## Ir4MgCd2Si [Amm2]
r2SCAN+SOC results
remark: doubtful: it includes the strain energy of another functional's geometry
mixing energy relative to Ir4Cd3Si and Ir4Mg3Si in the I4/mmm structure: -9.589 meV per atom